Relaxed structures from a DFT study of an O vacancy near the interface of amorphous ZrO2 on amorphous SiO2

They can include metastable forms and reference structures, such as a clean host or a free molecule. Learned potentials proposed many of the starting structures, and made any amorphous part.

A periodic cell (O299Si70Zr80, charge +2), relaxed in HSE06:
449
Lattice="11 11 0 -11 11 0 0 0 24.5741" pbc="T T T"
O -4.002 14.143 0.023
O -3.793 3.835 0.125
Zr -2.892 7.476 0.156
Zr -7.663 10.787 0.213
Si -2.7 13.179 0.162
Si 8.086 13.46 0.228
Zr -2.978 18.419 0.201
Zr 3.373 10.746 0.281
O 1.457 3.203 0.545
O 1.396 14.3 0.484
O 1.017 8.755 0.597
O 0.84 19.76 0.627
Zr -6.719 7.559 0.909
Zr 4.34 7.563 0.958
O 7.077 12.379 0.953
O -1.591 2.846 1.122
O -3.174 11.916 1.1
O -1.554 13.918 1.068
Zr -0.063 4.454 1.241
O -4.82 8.053 1.175
O 6.213 8.078 1.153
Zr -0.143 15.506 1.166
Zr -0.135 10.34 1.315
O -9.316 11.312 1.276
O 1.678 11.393 1.303
O -1.938 19.892 1.321
O -2.025 9.187 1.414
Zr 7.29 10.191 1.448
Zr -0.195 21.44 1.421
Zr -3.997 9.999 1.49
O -7.478 9.305 1.898
O 3.548 9.345 1.917
O 4.089 11.922 1.922
O -7.006 11.961 1.91
O -2.367 6.489 1.954
O 9.012 11.233 2.021
Zr 2.446 13.193 2.028
O -2.31 17.394 1.955
Zr -8.762 13.082 2.214
O 0.743 5.864 2.328
O 0.739 16.807 2.337
O 3.421 17.707 2.511
O 3.429 6.734 2.56
O 4.128 14.427 2.606
O -0.589 11.768 2.65
O -6.918 14.408 2.685
Zr 5.721 12.997 2.804
O 0.126 9.012 2.934
Zr -5.433 13.041 2.948
O -3.72 14.107 2.912
O 0.174 1.397 2.955
O -5.203 10.859 3.004
O 5.927 10.856 2.993
O 0.128 20.094 3.016
O 7.408 14.104 3.059
Zr -1.748 1.935 3.172
O -1.181 4.233 3.204
O 7.51 9.068 3.222
Zr -1.879 13.064 3.187
O -1.29 15.205 3.228
Zr 1.61 7.651 3.312
Zr -1.757 8.188 3.319
O -3.591 9.034 3.268
O 1.129 14.186 3.27
Zr -3.169 16.12 3.332
Zr 1.579 18.631 3.28
Zr -1.739 19.136 3.272
O 1.425 3.496 3.428
Zr -3.091 5.101 3.377
Zr -7.312 10.437 3.544
Zr 3.777 10.501 3.56
O -5.016 5.567 3.749
Zr 3.949 5.144 3.82
Zr 4.04 16.173 3.794
O -5.089 16.533 3.766
O 2.463 12.025 3.87
O -8.447 12.03 4.032
O -2.887 11.613 4.281
Zr 0.347 5.018 4.438
O -0.149 7.103 4.428
O 8.185 11.611 4.409
Zr 0.329 15.952 4.375
O -0.141 18.057 4.391
O -8.294 8.762 4.501
O 2.727 8.831 4.514
O -2.697 6.702 4.6
O 2.16 16.944 4.635
O -2.73 17.674 4.567
O 2.149 6.021 4.713
O 5.257 12.721 4.677
O -5.672 12.767 4.814
Zr -4.323 10.019 4.885
Zr 6.777 9.982 4.876
Zr 1.104 1.99 5.119
Zr 1.157 12.94 5.096
O -0.995 13.325 5.135
O -1.005 2.38 5.223
O -6.315 10.14 5.237
O 4.769 10.133 5.236
O -1.838 9.12 5.255
O -1.859 20.064 5.292
O 3.82 3.889 5.446
O 3.848 14.886 5.382
O -3.396 15.388 5.532
O -3.373 4.438 5.567
O -4.874 8.142 5.591
O 6.151 8.111 5.58
O 4.431 6.288 5.708
O 0.282 11.145 5.678
O -10.738 11.168 5.743
O 4.443 17.285 5.679
O 1.278 14.85 5.793
O 1.238 3.89 5.898
Zr -4.47 6.208 5.941
Zr -4.492 17.175 5.926
Zr -1.809 11.315 6.027
O -0.851 5.337 6.128
Zr 9.185 11.356 6.137
O -0.843 16.279 6.052
Zr -1.251 7.361 6.248
Zr -6.898 8.379 6.248
Zr 4.124 8.384 6.234
Zr -1.257 18.334 6.215
Zr -6.608 13.231 6.544
Zr 4.45 13.219 6.456
Zr -1.92 3.64 6.71
Zr 2.731 5.163 6.733
O -3.712 10.649 6.699
O 7.294 10.65 6.742
O 2.421 12.614 6.691
Zr -1.937 14.619 6.673
Zr 2.734 16.152 6.674
O -8.63 12.638 6.759
O -2.935 6.825 7.246
O 0.436 8.052 7.17
Zr 0.852 10.078 7.243
O -2.602 12.792 7.153
O 8.385 12.833 7.237
O -2.926 17.759 7.221
O 0.418 19.036 7.159
Zr 0.825 21.067 7.284
O -8.226 9.692 7.427
O 2.792 9.701 7.416
O 3.15 7.019 7.595
O -6.128 11.526 7.628
O 4.871 11.548 7.625
O 3.129 18.003 7.551
O -5.077 13.851 7.742
O 5.926 13.867 7.693
O -1.179 10.338 7.76
O 9.809 10.324 7.829
O -5.939 8.714 8.001
O 5.073 8.727 7.994
O 3.42 14.658 8.005
O 0.013 3.046 8.145
O 3.418 3.663 8.062
O 0.039 14.033 8.08
O 1.228 16.486 8.097
O 1.233 5.509 8.151
O -5.149 5.756 8.157
O -5.159 16.744 8.174
Zr -4.225 11.934 8.285
Zr 6.763 11.94 8.312
O -2.203 4.237 8.62
Zr 1.827 13.217 8.648
O -2.199 15.218 8.572
Zr 1.793 2.211 8.694
O 0.928 11.408 8.748
O -10.082 11.396 8.799
Zr 1.631 7.416 8.899
Zr 1.626 18.389 8.876
Zr -3.195 6.04 9.133
Zr -7.002 10.327 9.079
Zr 4.005 10.329 9.07
Zr -3.192 17.024 9.12
Zr -0.175 4.623 9.403
Zr 4.873 7.348 9.445
Zr -5.891 14.977 9.411
Zr 5.11 14.977 9.367
Zr -0.174 15.594 9.358
O -1.203 17.445 9.437
O -1.207 6.473 9.456
Zr -6.129 7.347 9.463
O -7.648 12.266 9.646
O 3.348 12.266 9.638
O 0.386 8.923 9.69
O -4.934 10.425 9.691
O 6.061 10.427 9.701
O -2.594 12.092 9.692
O 8.412 12.091 9.732
O 0.394 19.895 9.681
O -7.843 8.468 9.757
O 3.162 8.489 9.765
Zr -0.907 10.76 9.774
Zr 10.088 10.764 9.826
O -4.103 7.586 9.948
O 6.903 7.582 9.926
O 3.81 16.738 10.034
O 3.817 5.749 10.07
O -5.043 13.188 10.205
O 5.965 13.192 10.163
O -4.145 4.611 10.315
O -4.119 15.598 10.319
O 1.376 3.526 10.438
O 1.383 14.499 10.389
O 1.09 6.274 10.634
O 1.094 17.241 10.602
Zr -3.037 13.857 10.699
Zr 7.975 13.88 10.688
O 9.053 9.241 10.777
O -1.958 9.261 10.755
O -1.173 3.7 11.035
O -1.166 14.665 10.996
Zr -0.583 7.675 11.082
Zr 7.036 9.341 11.126
Zr -3.966 9.356 11.126
O 3.984 14.611 11.143
Zr -0.577 18.649 11.064
O -0.164 0.929 11.186
O -0.169 11.903 11.153
O -7.022 14.616 11.175
O -5.912 8.313 11.434
O 5.095 8.312 11.43
O -7.133 10.555 11.423
O 3.873 10.559 11.426
Zr 2.594 5.061 11.619
Zr -6.808 12.64 11.573
Zr 4.208 12.639 11.557
Zr 2.596 16.043 11.598
Zr 0.247 13.569 12.038
Zr 0.231 2.594 12.082
O -2.018 6.642 12.096
O -2.018 17.626 12.078
O -3.66 10.891 12.274
O 7.353 10.874 12.274
Si -6.824 9.286 12.372
Si 4.181 9.285 12.369
O -8.646 12.866 12.52
O 2.369 12.869 12.499
O -3.106 13.401 12.573
O 7.911 13.394 12.556
O 0.394 18.877 12.73
O 0.382 7.891 12.752
O 5.483 12.561 13.038
O -3.728 8.209 13.146
O 7.269 8.193 13.137
O -5.539 12.562 13.059
O 0.996 15.322 13.111
O 0.993 4.332 13.16
O 3.475 5.892 13.178
O -8.046 8.678 13.231
O 2.958 8.674 13.228
Si -3.976 12.173 13.195
Si 7.045 12.166 13.182
O 3.479 16.876 13.159
Si -2.59 7.073 13.521
Si -2.588 18.061 13.502
O -5.767 9.739 13.55
O 5.238 9.733 13.55
O 0.3 1.845 13.934
O 0.308 12.838 13.898
Si -9.158 12.409 14.02
Si 1.851 12.406 13.997
O -8.99 10.844 14.199
O 2.017 10.843 14.171
Si 0.077 7.626 14.308
Si -4.833 8.66 14.301
Si 6.176 8.657 14.3
Si 0.087 18.613 14.286
O -3.27 5.904 14.394
O -1.37 15.164 14.431
O -3.271 16.891 14.371
O -1.371 4.18 14.484
Si 4.316 6.048 14.545
O -5.65 7.306 14.541
O -1.522 7.839 14.474
Si 4.318 17.039 14.529
O -1.514 18.825 14.451
Si 0.226 4.58 14.612
O 5.353 7.311 14.566
Si -8.656 9.343 14.593
Si 2.341 9.345 14.585
Si 0.226 15.565 14.564
O -3.52 11.876 14.71
O 7.508 11.874 14.697
O 0.424 6.158 14.839
O -5.935 15.627 14.775
O 5.062 15.617 14.773
O 0.432 17.14 14.801
O 0.993 8.659 15.128
O -8.233 13.171 15.079
O 2.773 13.159 15.064
O 1.001 19.637 15.12
Si -2.591 15.771 15.332
Si -2.599 4.792 15.372
O -3.96 9.362 15.464
O 7.064 9.359 15.45
O -7.582 9.319 15.803
O 3.401 9.315 15.803
O -3.791 3.834 15.941
O 3.472 6.31 15.921
Si -3.373 10.837 15.915
Si 7.659 10.832 15.901
O -3.784 14.825 15.922
O 0.699 14.858 15.931
O 3.484 17.317 15.907
O 0.693 3.878 15.985
Si -5.4 14.938 16.145
Si 5.59 14.928 16.149
O -1.859 10.899 16.502
O 9.174 10.883 16.492
O -6.082 13.499 16.456
O 4.91 13.486 16.456
Si -7.624 13.028 16.567
Si 3.366 13.014 16.56
O -1.846 16.433 16.602
O -1.877 5.468 16.651
O 0.273 1.442 17.042
O 0.25 12.45 17.029
O -4.303 11.291 17.144
O 6.733 11.288 17.128
O -7.892 11.539 17.1
O 3.07 11.53 17.099
Si 0.867 2.954 17.293
Si -7.653 9.971 17.283
Si 3.337 9.963 17.284
Si 0.857 13.961 17.257
Si 4.21 6.244 17.371
O -5.911 15.871 17.387
O 5.072 15.861 17.387
Si 4.226 17.252 17.356
O 2.453 13.934 17.533
O 2.466 2.935 17.555
O -5.642 7.389 17.588
O 5.306 7.411 17.609
Si -1.023 11.664 17.667
Si 9.994 11.653 17.667
O -6.296 9.871 18.095
O 4.715 9.889 18.051
Si -2.071 5.721 18.227
O -8.687 9.116 18.184
O 2.344 9.095 18.222
Si -2.085 16.731 18.163
O -3.382 17.612 18.327
Si -4.848 10.437 18.379
Si 6.16 10.44 18.355
O 3.115 6.512 18.533
O -3.35 6.613 18.463
O -1.871 12.812 18.47
O 9.128 12.799 18.451
O 3.129 17.546 18.506
O 0.123 3.488 18.634
O 0.109 14.53 18.58
Si 6.454 7.593 18.732
O -3.966 9.113 18.691
O 7.025 9.109 18.689
O -0.797 6.49 18.835
Si -4.54 7.599 18.754
O -0.616 10.585 18.809
O 10.398 10.594 18.83
O -0.834 17.537 18.761
O -2.329 4.326 18.99
O -2.344 15.355 18.963
Si -1.329 14.142 19.231
Si 2.575 18.901 19.232
Si -1.329 3.101 19.257
Si 2.609 7.879 19.273
O 6.075 11.407 19.618
O -4.9 11.391 19.657
O 1.248 7.549 20.018
O 1.215 18.546 19.955
Si -0.329 18.213 20.123
O -5.101 7.242 20.234
Si -0.297 7.204 20.181
O 5.953 7.191 20.222
Si -1.057 10.2 20.319
Si 9.916 10.207 20.33
O -7.414 8.394 20.413
O 3.654 8.354 20.438
O -1.076 8.596 20.483
O -1.099 19.6 20.466
O -2.521 10.763 20.686
O 8.446 10.776 20.653
O -1.245 13.941 20.849
O -1.288 2.863 20.874
Si -3.908 11.547 20.895
Si 7.052 11.543 20.869
O -3.688 13.116 21.116
O 7.243 13.116 21.096
Si 4.784 7.55 21.276
Si -6.294 7.598 21.258
O -0.492 6.194 21.448
O -0.012 10.891 21.355
O -0.51 17.159 21.353
O -0.087 21.897 21.412
Si -2.571 2.876 21.865
O 4.071 6.231 21.883
Si -2.484 13.855 21.884
O 4.009 17.27 21.865
O 6.291 10.921 22.135
O -3.074 4.369 22.216
O -4.663 10.968 22.191
O -5.658 8.53 22.447
O -3.055 15.271 22.41
O 5.481 8.434 22.474
O 1.029 1.874 22.809
Si 0.527 11.301 22.806
O 1.145 12.818 22.785
O 2.71 4.08 22.943
O 1.206 7.405 22.929
Si -10.555 11.344 22.857
O 2.744 15.058 22.882
O 5.348 15.284 22.897
Si -0.355 17.582 22.907
O 0.992 18.531 22.893
Si -0.197 6.543 22.998
O -5.689 15.219 22.955
Si 3.977 16.137 23.025
Si 3.978 5.127 23.071
O 1.807 10.238 23.131
Si -4.87 9.738 23.17
Si 6.148 9.74 23.186
O -9.277 10.278 23.179
O -2.126 12.983 23.225
O 8.621 13.113 23.299
Si -4.169 4.696 23.363
O -1.642 18.398 23.362
Si 2.14 2.73 23.637
O -1.333 7.497 23.592
Si 2.145 13.765 23.647
Si -4.211 15.392 23.555
O -4.05 6.235 23.765
Si 1.736 8.659 23.753
Si 1.58 19.703 23.796
O -3.511 9.299 23.92
O -0.151 5.284 24.04
O 7.52 9.384 23.967
O -0.464 11.015 24.025
O -7.723 12.667 24.047
O -0.21 16.368 23.998
O -7.816 8.625 24.078
O 3.325 8.638 24.067
O 10.482 11.076 24.099
O 3.256 12.808 24.327
O -4.018 16.777 24.316
O 3.947 16.895 24.448
O 3.955 5.918 24.475
O -5.652 10.338 24.503
O 5.322 10.372 24.453

A periodic cell (O299Si70Zr80, charge +1, net moment 1 μB), relaxed in HSE06:
449
Lattice="11 11 0 -11 11 0 0 0 24.5741" pbc="T T T"
O -3.945 14.398 0.062
Zr -2.912 18.374 0.126
O -3.744 3.788 0.179
Zr -2.922 7.484 0.201
Zr -7.708 10.793 0.248
Si -2.79 13.255 0.182
Zr 3.458 10.809 0.287
Si 8.198 13.452 0.266
O 1.506 3.096 0.464
O 0.831 19.654 0.477
O 1.322 14.337 0.56
Zr -6.733 7.57 0.94
Zr 4.416 7.573 0.923
O 1.074 8.757 0.914
O 7.239 12.331 1.006
O -3.431 12.047 1.109
O -1.555 13.845 1.071
O -1.476 2.833 1.154
O -4.855 8.078 1.201
O 6.319 8.064 1.181
Zr -0.313 15.654 1.177
Zr -0.172 21.28 1.202
Zr 0.119 4.444 1.327
O -9.416 11.361 1.278
O 1.82 11.349 1.433
O -1.908 19.783 1.374
O -2.061 9.197 1.45
Zr -3.987 10.01 1.51
Zr 7.35 10.149 1.478
Zr -0.085 10.634 1.637
O -2.215 16.938 1.556
O 3.709 9.376 1.887
O -7.046 11.943 1.909
O 4.164 11.986 1.901
O -2.454 6.512 1.996
O -7.617 9.266 1.969
O 9.222 11.176 2.074
Zr 2.467 13.255 2.065
O 0.534 6.174 2.286
Zr -8.74 13.17 2.253
O 0.686 16.899 2.334
O 3.422 6.772 2.474
O 3.442 17.683 2.546
O 4.229 14.44 2.593
O -6.85 14.364 2.682
Zr 5.784 13.01 2.812
O 1.604 4.023 2.876
Zr -5.378 12.996 2.933
O -3.693 14.093 2.946
O -5.245 10.822 3.032
O 5.965 10.873 2.979
O 0.044 12.229 3.008
O 0.247 20.124 2.958
Zr 1.531 7.804 3.117
O 0.016 9.231 3.111
Zr -1.84 12.949 3.114
O 7.512 14.082 3.077
O 0.345 1.798 3.197
Zr -1.688 1.939 3.199
O -1.128 4.258 3.234
O -1.215 15.164 3.234
Zr -3.125 16.055 3.196
Zr -1.806 8.208 3.329
O -3.654 8.987 3.286
O 7.574 9.13 3.266
Zr 1.657 18.647 3.296
Zr -3.069 5.102 3.391
O 1.427 14.438 3.362
Zr -1.622 19.306 3.423
Zr 3.782 10.53 3.523
Zr -7.332 10.453 3.591
O -5.066 16.552 3.646
Zr 3.916 5.163 3.717
O -5.005 5.51 3.793
Zr 4.032 16.128 3.809
O 2.62 12.136 3.932
O -8.408 12.107 4.089
O -2.817 11.506 4.206
Zr 0.38 5.161 4.357
O 2.72 8.886 4.415
O 8.235 11.599 4.415
Zr 0.356 15.995 4.367
O -2.664 17.681 4.375
O -0.129 7.211 4.457
O -0.087 18.127 4.45
O -2.689 6.692 4.62
O -8.284 8.775 4.576
O 2.189 6.083 4.667
O 5.384 12.75 4.699
O 2.178 16.972 4.67
O -5.611 12.757 4.817
Zr -4.327 9.979 4.913
Zr 6.742 10.071 4.869
Zr 1.095 12.96 4.972
Zr 1.058 1.883 5.239
O 4.739 10.191 5.23
O -1.061 13.315 5.181
O -1.04 2.298 5.315
O -1.934 9.111 5.302
O -6.32 10.138 5.275
O -1.773 20.085 5.337
O 3.864 3.921 5.404
O 3.811 14.855 5.388
O 6.155 8.169 5.483
O -3.404 15.423 5.464
O 1.277 3.853 5.649
O -3.346 4.428 5.594
O 4.465 6.313 5.633
O -4.893 8.12 5.622
O 0.252 11.142 5.628
Zr -4.477 17.22 5.726
O 4.447 17.251 5.704
O 1.218 14.847 5.831
Zr -4.476 6.177 5.946
O -10.742 11.103 5.86
Zr -1.821 11.336 6.034
O -0.807 5.351 6.094
O -0.853 16.296 6.055
Zr 4.114 8.402 6.17
Zr 9.162 11.372 6.206
Zr -1.251 7.38 6.25
Zr -6.911 8.358 6.269
Zr -1.214 18.292 6.268
Zr 4.399 13.171 6.41
Zr -6.585 13.256 6.517
Zr -1.982 14.621 6.606
Zr -1.876 3.653 6.707
Zr 2.75 5.181 6.654
O -3.724 10.67 6.705
O 7.274 10.678 6.741
O 2.361 12.583 6.672
Zr 2.7 16.128 6.673
O -8.591 12.644 6.807
O -2.972 17.749 7.131
O 0.43 8.099 7.176
Zr 0.875 10.13 7.185
O -2.643 12.81 7.161
O 0.418 18.986 7.226
O -2.933 6.8 7.252
O 8.355 12.866 7.288
O 2.799 9.685 7.366
Zr 0.781 21.007 7.441
O 3.157 7.013 7.533
O -8.253 9.696 7.484
O -6.133 11.547 7.646
O 4.858 11.537 7.611
O 3.117 17.989 7.558
O -5.081 13.867 7.745
O 5.865 13.864 7.663
O -1.156 10.37 7.752
O 5.072 8.724 7.936
O 9.753 10.325 7.906
O 3.419 3.696 8.034
O -5.948 8.71 8.027
O 3.392 14.641 8.003
O 0.071 3.083 8.073
O 1.237 5.52 8.082
O 0.017 13.993 8.131
O 1.226 16.46 8.125
O -5.154 5.751 8.174
O -5.198 16.738 8.208
Zr -4.228 11.946 8.293
Zr 6.726 11.983 8.325
O -2.2 15.231 8.528
O -2.171 4.238 8.63
Zr 1.814 13.212 8.606
Zr 1.825 2.215 8.716
Zr 1.627 7.426 8.844
O 0.968 11.37 8.757
O -10.133 11.441 8.87
Zr 1.662 18.349 8.928
Zr 3.985 10.324 9.038
Zr -3.188 6.036 9.13
Zr -6.985 10.33 9.091
Zr -3.221 17.007 9.05
Zr 5.098 14.972 9.33
Zr -0.147 4.639 9.378
O -1.198 6.477 9.449
Zr 4.883 7.348 9.39
Zr -5.9 14.996 9.401
Zr -0.2 15.579 9.352
O -1.224 17.455 9.397
Zr -6.119 7.346 9.49
O 3.353 12.262 9.62
O 3.159 8.482 9.715
O 0.39 8.909 9.72
O -4.918 10.419 9.695
O 6.038 10.426 9.694
O -2.593 12.086 9.705
O -7.643 12.271 9.673
O 0.412 19.897 9.667
O -7.825 8.466 9.794
Zr -0.878 10.742 9.765
O 8.404 12.109 9.757
O 6.911 7.587 9.887
Zr 10.038 10.806 9.893
O -4.091 7.579 9.961
O 3.764 16.756 10.028
O 3.814 5.764 10.072
O 5.976 13.199 10.124
O -5.053 13.188 10.22
O -4.151 4.613 10.307
O -4.106 15.59 10.3
O 1.384 3.53 10.431
O 1.375 14.5 10.409
O 1.092 6.259 10.588
O 1.067 17.226 10.624
Zr -3.046 13.842 10.711
Zr 7.988 13.913 10.683
O 9.042 9.234 10.785
O -1.943 9.257 10.763
O -1.152 3.715 11.026
O -1.182 14.659 10.998
Zr -0.6 18.64 11.039
Zr -0.566 7.661 11.079
Zr 7.013 9.33 11.108
Zr -3.946 9.358 11.125
O -0.159 11.895 11.147
O 3.991 14.613 11.119
O -7.022 14.628 11.187
O -0.211 0.929 11.284
O 5.086 8.302 11.403
O 3.851 10.547 11.41
O -7.102 10.57 11.443
O -5.891 8.32 11.46
Zr 4.187 12.632 11.522
Zr 2.609 5.085 11.61
Zr -6.781 12.654 11.593
Zr 2.585 16.02 11.595
Zr 0.241 13.565 12.03
Zr 0.245 2.621 12.092
O -2.014 6.644 12.11
O -2.024 17.602 12.055
Si 4.179 9.277 12.347
O -3.669 10.879 12.298
O 7.367 10.87 12.251
Si -6.81 9.294 12.389
O -8.639 12.869 12.531
O 2.375 12.879 12.492
O 7.894 13.409 12.544
O -3.094 13.384 12.591
O 0.425 7.844 12.745
O 0.37 18.848 12.717
O 5.472 12.545 12.993
O 7.266 8.171 13.117
Si 7.035 12.165 13.146
O -5.522 12.565 13.095
O 0.991 15.298 13.131
O 0.998 4.364 13.166
O 3.478 5.904 13.186
O -3.719 8.218 13.163
O -8.056 8.692 13.22
O 2.972 8.666 13.228
Si -3.96 12.16 13.227
O 3.48 16.856 13.162
Si -2.573 7.091 13.533
O 5.251 9.724 13.518
Si -2.6 18.028 13.477
O -5.774 9.739 13.59
O 0.316 12.812 13.891
O 0.31 1.894 13.955
Si -9.162 12.413 14.028
Si 1.865 12.412 13.989
O -9.045 10.842 14.201
O 2.079 10.854 14.168
Si 0.103 7.633 14.303
Si -4.828 8.657 14.318
Si 6.183 8.652 14.28
O -3.293 16.851 14.329
Si 0.072 18.579 14.273
O -3.241 5.938 14.439
O -1.379 15.142 14.433
O -1.531 18.776 14.443
O -1.357 4.198 14.509
O -5.648 7.3 14.54
O -1.494 7.873 14.461
Si 4.326 17.028 14.526
Si 0.242 4.598 14.624
Si 4.316 6.055 14.556
O 5.362 7.311 14.576
Si -8.687 9.342 14.58
Si 2.371 9.351 14.582
Si 0.218 15.537 14.579
O -3.474 11.849 14.736
O 7.472 11.889 14.672
O -5.954 15.623 14.787
O 5.089 15.615 14.773
O 0.427 17.114 14.813
O 0.433 6.175 14.872
O 1.01 8.682 15.113
O -8.219 13.144 15.094
O 2.772 13.182 15.059
O 0.979 19.615 15.101
Si -2.613 15.75 15.312
Si -2.574 4.815 15.407
O 7.072 9.366 15.422
O -3.955 9.347 15.492
O -7.62 9.32 15.794
O 3.425 9.305 15.807
O 3.481 6.325 15.937
Si 7.651 10.846 15.868
O -3.8 14.805 15.911
O 3.497 17.3 15.91
O -3.767 3.851 15.964
O 0.723 3.899 15.994
Si -3.348 10.814 15.951
O 0.664 14.821 15.954
Si 5.61 14.925 16.15
Si -5.411 14.934 16.154
O 9.172 10.927 16.433
O 4.921 13.482 16.444
Si 3.374 13.018 16.549
O -6.081 13.493 16.476
O -1.843 10.84 16.578
Si -7.619 13.014 16.585
O -1.895 16.437 16.581
O -1.84 5.478 16.688
O 0.276 1.46 17.02
O 6.739 11.284 17.112
O -7.884 11.531 17.133
O 3.088 11.528 17.074
O 0.261 12.404 17.081
O -4.284 11.287 17.171
Si 0.877 2.965 17.295
Si -7.655 9.957 17.278
Si 3.356 9.965 17.284
Si 0.854 13.926 17.279
Si 4.218 6.253 17.388
O 5.079 15.839 17.395
O -5.91 15.874 17.396
Si 4.245 17.236 17.355
O 2.456 13.921 17.534
O 2.474 2.93 17.567
O -5.609 7.359 17.582
O 5.322 7.411 17.636
Si 9.994 11.664 17.626
Si -1.014 11.63 17.737
O -6.276 9.825 18.045
O 4.727 9.905 18.067
Si -2.09 16.716 18.149
O -8.673 9.108 18.2
O 2.36 9.105 18.226
Si -2.041 5.721 18.268
Si -4.848 10.412 18.384
Si 6.18 10.448 18.351
O -3.369 17.611 18.378
O 3.122 6.527 18.549
O -3.322 6.609 18.491
O -1.887 12.799 18.474
O 9.148 12.79 18.46
O 3.154 17.537 18.508
O 0.132 3.488 18.64
O 0.114 14.495 18.608
O -3.956 9.097 18.698
O 7.041 9.116 18.689
O 10.389 10.554 18.737
O -0.808 17.507 18.699
Si -4.526 7.582 18.762
Si 6.468 7.6 18.761
O -0.778 6.475 18.917
O -0.601 10.617 18.944
O -2.322 4.314 19.002
O -2.335 15.34 18.953
Si -1.335 14.121 19.242
Si 2.59 18.883 19.237
Si -1.316 3.095 19.27
Si 2.625 7.9 19.292
O 6.124 11.429 19.605
O -4.953 11.333 19.682
O 1.216 18.522 19.923
O 1.267 7.588 20.047
Si -0.329 18.189 20.066
O -5.101 7.221 20.234
Si 9.939 10.179 20.248
Si -0.265 7.206 20.254
O 5.972 7.22 20.257
O -7.415 8.358 20.438
O 3.679 8.378 20.445
Si -1.083 10.193 20.44
O -1.109 19.575 20.388
O -1.071 8.583 20.559
O 8.497 10.783 20.626
O -2.578 10.721 20.73
O -1.276 2.879 20.888
Si -3.962 11.518 20.919
Si 7.099 11.537 20.862
O -1.273 13.897 20.857
O -3.729 13.093 21.079
O 7.275 13.103 21.137
Si -6.28 7.569 21.277
Si 4.788 7.563 21.304
O -0.53 17.146 21.297
O -0.002 21.852 21.275
O -0.39 6.192 21.522
O -0.125 10.864 21.572
Si -2.548 2.886 21.897
O 4.06 6.235 21.872
Si -2.537 13.832 21.865
O 4.05 17.232 21.893
O 6.344 10.878 22.11
O -4.719 10.982 22.232
O -3.097 4.36 22.262
O -3.079 15.28 22.319
O -5.641 8.515 22.448
O 5.471 8.438 22.52
O 1.067 1.821 22.708
Si -10.514 11.297 22.734
Si -0.302 17.572 22.842
O 1.088 18.47 22.766
O 2.723 4.042 22.901
O 1.069 12.846 22.871
O 2.704 15.08 22.934
O -5.709 15.184 22.9
Si 3.968 5.111 23.049
Si 0.444 11.336 23.002
O 5.331 15.241 23.004
Si -0.156 6.521 23.092
O 1.154 7.509 23.106
O -9.251 10.235 23.108
Si 3.968 16.122 23.079
Si -4.906 9.738 23.205
Si 6.208 9.729 23.195
O -2.261 12.98 23.238
O 8.699 13.129 23.322
O -1.533 18.466 23.325
Si -4.174 4.665 23.439
O 1.718 10.274 23.355
Si -4.232 15.489 23.447
Si 2.168 2.667 23.569
O -1.38 7.386 23.644
Si 2.057 13.819 23.727
Si 1.641 19.649 23.68
O -4.089 6.201 23.852
O -3.535 9.315 23.945
O 10.47 10.999 23.931
O -7.693 12.579 23.936
O -0.186 16.361 23.921
Si 1.69 8.704 24.004
O 7.588 9.375 23.965
O -4.128 16.981 23.989
O -0.008 5.258 24.097
O -7.784 8.624 24.073
O 3.309 8.676 24.126
O -0.487 11.133 24.282
O 3.197 12.859 24.369
O 3.964 5.909 24.452
O -5.704 10.308 24.538
O 5.404 10.381 24.461
O 3.925 16.912 24.483
